| Crystal | Case | Method | Remark | Result |
|---|---|---|---|---|
| Pca2_1 ZrO₂ (011) slab in vacuum (8 cation layers) | polar axis [001], (1×2) surface cell of 76 Å² with 3 × (F⁻ adsorbed on the P+ surface, F substituted for O on the P− surface) | r2SCAN+rVV10 | not checked against measurements; includes the effect of the field from its faces' net charge; it may have no barrier to the lower form; rough, as the bare film leaves this phase; only metastable | formation energy per surface charge pair from the bare film and HF, with H₂O as byproduct (negative values are favorable) -2.238 eV |
| substrate-free HfO₂ film 6 cation layers thick, cut parallel to the (110) plane of the tetragonal P42/nmc crystal | hkl in the 3.6 × 3.6 × 5.2 Å cell setting, 2 NH₃/26 Å² adsorbed on each face | one-shot HSE06 on r2SCAN+rVV10 orbitals and geometries | not checked against measurements; the film left that phase as it relaxed, and what it became depends on the search; the phase may yet survive in DFT; the bare film was held to its symmetry | [E(slab + n NH₃) − E(bare slab) − n E(NH₃)]/n -1.248 eV |
| Pca2_1 Hf₀.₅Zr₀.₅O₂ (111) slab in vacuum (2 cation layers) | c-axis polarization, alternating hafnium and zirconium planes, H₂O uptake of 4 per 45 Å² per side | r2SCAN+rVV10 | this method missed its lab check; includes the effect of the field from its faces' net charge | [E(slab + n H₂O) − E(bare slab) − n E(H₂O)]/n -1.276 eV |